DFT results

a Mn$_{3}$Ni$_{5}$(110) slab (Cmmm) was studied in r2SCAN, where its γ$_{surf}$ equals 2.3 J/m2.

a Fe$_{13}$Co$_{3}$(310) slab (Pm$\bar{3}$m) was studied in r2SCAN, where its γ$_{surf}$ equals 2.7 J/m2.

Within r2SCAN, the (121) surface of NiGaAlO4 (Imma) is found to have a γ$_{surf}$ of 1.8 J/m2.

Within r2SCAN, a Mg$_{2}$Co$_{3}$Si(0001) slab (R$\bar{3}$m) is found to have a γ$_{surf}$ of 1.8 J/m2.

Within r2SCAN, an Ag$_{8}$Ga$_{7}$TiO$_{16}$(01$\bar{1}$5) slab (R$\bar{3}$m) is found to have a γ$_{surf}$ of 0.8 J/m2.

Within r2SCAN, a Zr$_{3}$Ru$_{3}$Ge$_{2}$B(10$\bar{1}$0) slab (P$\bar{6}$2m) is found to have a γ$_{surf}$ of 2.2 J/m2.

an Y$_{2}$GaSbO$_{7}$(011) slab (Imma) was studied in r2SCAN (remark: may be polar), where its γ$_{surf}$ equals 1.3 J/m2.

a Zr$_{3}$SnO$_{8}$(10$\bar{1}$) slab (P2) was studied in r2SCAN, where its γ$_{surf}$ equals 2.0 J/m2.

Within r2SCAN, a ZnTi$_{4}$N$_{3}$(10$\bar{1}$1) slab (P6$_{3}$/mmc) is found to have a γ$_{surf}$ of 2.0 J/m2.

a Mg$_{4}$PdGa$_{3}$(100) slab (Pmm2) was studied in r2SCAN, where its γ$_{surf}$ equals 0.8 J/m2.

The (0001) surface of CoRh3Al10 (P63/mmc) (no spin) was studied in r2SCAN, where its γ$_{surf}$ equals 1.5 J/m2.

Within r2SCAN, the (110) surface of CoPdGe2 (Pmc21) is found to have a γ$_{surf}$ of 1.4 J/m2.

Within r2SCAN, a Th$_{2}$HgPb$_{5}$(041) slab (Pbam) is found to have a γ$_{surf}$ of 0.6 J/m2.

Within r2SCAN, a TaVW(211) slab (Imma) is found to have a γ$_{surf}$ of 3.4 J/m2.

a CaFe2O4-type strontium yttrium oxide(302) slab was studied in r2SCAN, where its γ$_{surf}$ equals 1.2 J/m2.

an Ag$_{2}$HgSiSe$_{3}$S(11$\bar{1}$) slab (Cm) was studied in r2SCAN+rVV10 (remark: perhaps lowered by a distortion), where its γ$_{surf}$ equals 0.4 J/m2.

Within r2SCAN, an α-bismuth ferrite(10$\bar{1}$4) slab is found to have a γ$_{surf}$ of 1.0 J/m2.

Within r2SCAN, a Rh$_{4}$C(0001) slab (R$\bar{3}$m) is found to have a γ$_{surf}$ of 1.5 J/m2.

Within r2SCAN, the (110) surface of half-Heusler MgCuBi (F-43m) is found to have a γ$_{surf}$ of 0.7 J/m2.

Within r2SCAN, a SrCo$_{7}$Pd$_{24}$(100) slab (Pm$\bar{3}$m) is found to have a γ$_{surf}$ of 1.4 J/m2.

Within r2SCAN, a Zr$_{3}$Mn$_{2}$Ga$_{6}$(011) slab (Pmmn) is found to have a γ$_{surf}$ of 1.5 J/m2.

Within r2SCAN, a beta-calcium tetraborate(210) slab is found to have a γ$_{surf}$ of 1.2 J/m2.

The (10-1) surface of TiSeBr (P21/m) was studied in r2SCAN+rVV10, where its γ$_{surf}$ equals 0.3 J/m2.

a CuCdAlTe$_{3}$(100) slab (Cm) was studied in r2SCAN (remark: may be polar), where its γ$_{surf}$ equals 0.4 J/m2.

a Mg$_{7}$HgCd$_{8}$Te$_{4}$Se$_{12}$(210) slab (P1) was studied in r2SCAN, where its γ$_{surf}$ equals 0.4 J/m2.

Within r2SCAN, a Sr$_{3}$Pt$_{2}$Ga(102) slab (Pnma) is found to have a γ$_{surf}$ of 0.6 J/m2.

Within r2SCAN, the (10-11) surface of Pd3Te8 (R-3) is found to have a γ$_{surf}$ of 0.3 J/m2.

Within r2SCAN, the (01-11) surface of LuYO3 (P3m1) is found to have a γ$_{surf}$ of 1.1 J/m2.

a CuAs$_{2}$O$_{6}$(111) slab (C2/m) was studied in r2SCAN, where its γ$_{surf}$ equals 0.8 J/m2.

Within r2SCAN, a Ba$_{2}$InO$_{3}$Br(001) slab (P4/nmm) is found to have a γ$_{surf}$ of 0.1 J/m2.

a Ba$_{2}$SiSe$_{4}$(001) slab (P2$_{1}$/m) was studied in r2SCAN, where its γ$_{surf}$ equals 0.4 J/m2.

a Li$_{5}$MgPb$_{3}$(10$\bar{1}$0) slab (P6$_{3}$/mcm) was studied in r2SCAN, where its γ$_{surf}$ equals 0.5 J/m2.